DFT results

RPBE//r2SCAN+rVV10 gives the reaction 1/2 O2(g) → O(surface) on initially unpassivated silver (111) surface with oxygen adsorbed to an areal density of 13.9 atoms/nm² (periodic surface cell, 0.86 nm² in area) (remark: r2SCAN+rVV10 missed its lab check; a rebuilt layer, which a real surface needn't reach) a mean energy of reaction for building up this coverage from zero of 0.00 eV and a mean reaction energy between 10.4 nm⁻² and this coverage of 0.16 eV.
PBEsol on HSE06 geometries predicts that a Vac_N-Sn_Ga pair in wurtzite GaN (charge +1, spin 1/2, about C1 symmetry, nucleus: Sn with 3 N at 2.10 to 2.13 Å, part of the defect, 3.04 Å from the atom with the most spin) (remark: the isotropic part lacks core polarization) has an a_iso(¹¹⁹Sn) of -1466 MHz and an A_dip(¹¹⁹Sn) (A∥ = A_iso + 2A_dip) of -92.2 MHz.
optB86b-vdW predicts that an AbC BcA-stacked parallel MgCl2-on-ZrS2 heterobilayer (sites labeled bottom to top, uppercase for anions and lowercase for cations, strained to the same lattice parameter) (remark: not checked against measurements) has a ΔE_stack vs. AbC AbC of 9.73 meV per unit cell, a spacing of the atomic planes bounding the van der Waals gap of 3.113 angstrom, a potential step (top vacuum minus bottom vacuum) of 66.2 mV, an interlayer shear frequency ωS in the rigid-layer model of 16.3 1/cm and a layer-breathing mode (LBM) frequency for rigid layers of 41.2 1/cm.
r2SCAN+rVV10//rev-vdW-DF2 gives *MoOCl3 → *MoOCl2 + *Cl on Mo(110) predosed with boron to 23.2 atoms nm⁻² (slab area 1.12 × 10⁻¹⁴ cm² per cell) (remark: the same calculation in rev-vdW-DF2 missed its lab check on clean surfaces' barriers) an activation energy from the adsorbed reactant of 0.35 eV, an Ea,app (from the gas-phase reactant) of -3.14 eV and an ETS(covered) − ETS(clean), both relative to the gas phase of 2.44 eV.